Calculated properties

| Compound | Symmetry | System | Theory | Remark | Result |
|---|---|---|---|---|---|
| reaction YI$_{2}$(OH)(g) + e⁻ → YI$_{2}$⁺(g) + OH⁻(g) + e⁻ | - | - | B2GP-PLYP-D3(BJ)//ωB97X-D3(BJ) | not checked against measurements | reaction threshold energy from thermochemistry at 0 K 10.20 eV |
| (101) twin boundary containing interstitial N atoms in TiSi$_{2}$ (Strukturbericht C54) | - | 1.24 solute atoms per nm², with a the shortest axis and c the longest | LAK + Landauer transport | the same calculation in r2SCAN missed its lab check on pure metals' clean boundaries; may not be converged | ΔRA relative to the clean boundary 0.205 fΩ m²; specific resistance 1.17 fΩ m²; mean reflection coefficient for electrons 43.1 %; conductance per area from the Landauer formula 0.3683 ×10¹⁵ S/m² |
| elementary step Mo(NH$_{3}$)Cl$_{2}$* → Mo(NH$_{2}$)Cl$_{2}$* + H* on β-Mo$_{2}$N(001) (Mo/N termination) | - | - | rev-vdW-DF2 | this method puts whole depositions too far uphill | reaction energy for separately adsorbed reactants and products -0.42 eV |
| (0001)-oriented 4H-SiC whose topmost Si atoms each carry one OH | - | etch step (*C)3Si(OH) + HF(g) → (*C)3SiF + H2O(g) (HF replacing OH), simulation cell of 0.98 nm² | HSE06-D3(BJ)//r2SCAN+rVV10 | r2SCAN+rVV10 missed its lab check on barriers; on the hexagonally stacked one of this polytype's two terraces | energy barrier from the adsorbed reactants to the transition state 1.68 eV; saddle-point energy relative to the separated-reactant asymptote 1.20 eV; reverse barrier height measured from the adsorbed product state 1.75 eV |
| reaction AlH(N(CH3)2)2* → AlH(N(CH3)2)* + N(CH3)2* on Al-terminated RuAl(100) | - | - | harmonic transition-state theory on rev-vdW-DF2 | this method missed its lab check on barriers | 200 °C forward rate constant, log10(k/s⁻¹) 0.0; 300 °C forward rate constant, log10(k/s⁻¹) 2.3; 400 °C forward rate constant, log10(k/s⁻¹) 4.0; log10 of the reverse rate constant in s⁻¹ at 300 °C, per site at unit coverages 9.3; log10 of the reaction probability per gas-surface collision at 300 °C 0.0 |
| a-SiO$_{2}$ with a surface OH coverage of 4.1 per nm² | - | reaction O-H* + RuO4 → O-RuO3(OH)* at a full inhibitor layer of butanoic acid (bound by nPrCOOH + OH* → C4H7O2* + H2O; 3.4 per nm²), less one molecule per cell,, at a gas pressure of 10 Pa, in a 1.45 nm² simulation cell | transition-state theory on rev-vdW-DF2//r2SCAN+rVV10 | not checked against measurements; one patch of a glass that a learned potential made; the product can fall back, so it assumes a further step that takes 1 s; the slab has a lower form; with estimated vibrations | log10 of the net turnover frequency in s⁻¹ at 150 °C, neglecting competing reactions -21.9; log10 of the net turnover frequency in s⁻¹ at 250 °C, neglecting competing reactions -20.1; log10 of the net turnover frequency in s⁻¹ at 350 °C, neglecting competing reactions -18.8 |
| H-covered Si(001)-2×1 | - | reaction Si3H8(g) + H* → Si2H5* + SiH4(g) (exchange with a surface group; the molecule's Si atom gives one of its own H atoms to the leaving group, and takes the surface's) at a surface Ge atom next to Ge, 2.36 nm² cell | HSE06-D3(BJ)//r2SCAN+rVV10 | not checked against measurements | activation barrier from the adsorbed state 1.83 eV; ΔE$_{TS}$ with reactants at infinite separation as reference 1.16 eV; activation energy of the reverse reaction starting from the adsorbed products 2.11 eV; overall energy barrier including desorption (largest rise from any state to a later one) 1.83 eV |
| bilayer of α-In2Se3-type In2S3 (fourfold side down) midway between AbBcA BaAcB and AbBcA CbBaC stacking | - | stacking notation starts at the bottom, capitals mark anions | HSE06-D3(BJ) on r2SCAN+rVV10 geometries | not checked against measurements; a layer's own planes slip at some shifts, so it may keep its form only by symmetry | electrostatic potential jump from the vacuum below to the vacuum above -3376.8 mV |
| H–Si(100)(2×1) with one Si–H bond per dimer atom | - | band of the antisymmetric C-H stretch of CH3 bonded to Si (6 modes per cell) at the reacting site after the step Si-H* + SiMe3(NMe2) → Si-SiMe3* + HNMe2, in-plane cell area of 1.2 nm² | DFT (PBEsol) | the product may have lower forms | bond length averaged over the stretching bonds 1.103 Å |
| the gas-phase ligand exchange IrCl(CO)3 + AlH(CH3)2 → IrH(CO)3 + Al(CH3)2Cl | - | - | ωB97X-D3(BJ) | - | length of the newly formed Ir–H bond in the first product 1.65 Å; Mayer's bond order for the new iridium-hydrogen bond in the first-listed product 0.78; Hirshfeld partial charge on the Ir atom of the first product -0.10 e; distance between the newly bonded Al and Cl atoms in the second product 2.11 Å; MBO(Al–Cl) for the new bond in the second product 1.14; Hirshfeld charge on Al in the second product 0.58 e |
| isolated system of one neutral thallium atom and one neutral bismuth atom | - | zero of energy at infinitely separated atoms, lowest electronic state obtained | scalar-relativistic MP2 | not checked against measurements; lacks spin-orbit coupling, which matters here | interaction energy at a separation of 2 Å 4.642 eV; interaction energy at a separation of 2.2 Å 1.186 eV; interaction energy at a separation of 2.4 Å -0.209 eV; interaction energy at a separation of 2.6 Å -0.907 eV |
| graphite (0001) substrate | - | one impact of a neutral 14 eV Ar atom, polar angle of incidence 60°, impact parameters of 1.80 Å and 0.95 Å with respect to two first-layer C atoms, surface temperature 0 K, depth counted downward from the top host atom | r2SCAN molecular dynamics | one trajectory, not a mean | depth of the incident particle at 49.2 fs -1.91 Å; depth of the incident particle at 51.1 fs -1.90 Å; depth of the incident particle at 70.2 fs -2.13 Å; depth of the incident particle at 89.4 fs -2.59 Å; depth of the incident particle at 108.4 fs -3.12 Å; depth of the incident particle at 127.5 fs -3.65 Å |
| reaction Ir(Me-amd)* + O* → Ir* + CH3NC(CH3)(O)NCH3* on Ir(111) | - | Me-amd: N,N'-dimethylacetamidinate | RPBE//rev-vdW-DF2 | this method puts whole depositions too far uphill | reaction energy for separately adsorbed reactants and products 1.81 eV |
| non-crystalline InGaZnO$_{4}$ | - | O atom (neighbours Ga at 1.85 Å (which has 4 O), Zn at 1.90 Å (4 O), In at 2.26 Å (6 O), In at 2.32 Å (6 O)), non-defective cell, melt-quench realization 8, spectrum broadened by 1 eV, photon energies calibrated using the experimental ZnO peak | r2SCAN with a full core hole | such values missed their lab check; a learned potential made the glass | O K-edge absorption onset at a cross section of 0.25 Mb 532.52 eV; O K-edge XAS centroid (528–548 eV) 538.63 eV; oxygen K-edge absorption peak energy (1st of 4 peaks) 534.2 eV; energy position of oxygen K-edge XANES peak 2 of 4 538.0 eV; photon energy at the 3rd of 4 O K-edge absorption maxima 540.2 eV; X-ray absorption peak energy E$_{p}$ (O K edge, 4th of 4 peaks) 544.7 eV |
| α-Al2O3 | R-3c | interstitial Cr | hybrid DFT (HSE06) | a lower state may be missing; the guest may have taken a host atom's site; less sure for a partly filled d or f shell; the host's gap may be too narrow; this method missed its lab check | transition level ε(2+/3+) measured from the VBM 3.74 eV; transition level ε(2+/3+) measured down from the CBM 4.37 eV |
| self-trapped-hole peroxide center with net charge +2 in amorphous In-Zn mixed oxide ([In]:[Zn] = 1:1) | - | residing within a few Å of an O atom with states at the top of the valence band, original first shell: 2 Zn at 1.91 and 1.95 Å, 1 In at 2.09 Å | DD-PBE0 | a learned potential made the glass; not checked against measurements, and a related check on crystals missed; one site in one model | transition level ε(0/2+) measured down from the CBM 1.77 eV; transition level ε(0/2+) measured from the VBM 0.90 eV |